First-principles data

We ran r²SCAN on an In atom (bonded to 5 O at 2.09 to 2.29 Å) in amorphous InGaZnO_x (In/Ga/Zn molar ratio 5/1/6) (quenched sample no. 6, free of defects) (remark: such values missed their lab check, which had only other elements; a learned potential made the glass) and found that its ¹¹⁵In quadrupolar coupling constant C_Q is 207 MHz and its electric-field-gradient (EFG) asymmetry η is 0.51.
When an In atom (with a share of the trapped electrons; neighbours O at 2.17, 2.22, 2.26, 2.29 and 2.34 Å; nearest metal In at 2.86 Å; 1.82 Å from the defect) at an O vacancy with one H 2.8 Å away (charge -1; as H on metal; the missing O was bonded to 3 In; the metals nearest to the vacant site are In at 1.6 Å, In at 1.8 Å, In at 2.3 Å, In at 3.2 Å and Ga at 3.6 Å) in amorphous InGaZnO_x (In/Ga/Zn molar ratio 3/1/1) is calculated with r²SCAN (remark: such values missed their lab check, which had only other elements; a learned potential made the glass; it may ionize in a larger cell; metals trap two of the electrons, and in HSE06 such forms are almost never as stable as charge +1), the ¹¹⁵In quadrupolar coupling constant C_Q is 181 MHz and the electric-field-gradient (EFG) asymmetry η is 0.54.
When an In atom (bonded to 5 O at 2.07 to 2.26 Å) in amorphous InGaZnO_x (In/Ga/Zn molar ratio 2/1/3) (quenched sample no. 7, free of defects) is calculated with HSE06 on r2SCAN geometries (remark: such values missed their lab check, which had only other elements; a learned potential made the glass), the ¹¹⁵In quadrupolar coupling constant C_Q is 183 MHz.
We ran HSE06 on r2SCAN geometries on an In atom (neighbours O at 2.05, 2.08, 2.17 and 2.24 Å; H at 1.75 Å; nearest metal Ga at 3.14 Å; 1.75 Å from the defect) at an O vacancy with one H 3.4 Å away (charge -1; as H on metal; the missing O was bonded to 3 In and 1 Ga; the metals nearest to the vacant site are In at 1.5 Å, In at 2.0 Å, Ga at 2.2 Å, In at 3.3 Å and Ga at 3.6 Å) in a-InGaO (In:Ga = 1:1) (remark: such values missed their lab check, which had only other elements; a learned potential made the glass; metals trap two of the electrons, and in HSE06 such forms are almost never as stable as charge +1) and found that its ¹¹⁵In quadrupolar coupling constant C_Q is -240 MHz and its electric-field-gradient (EFG) asymmetry η is 0.52.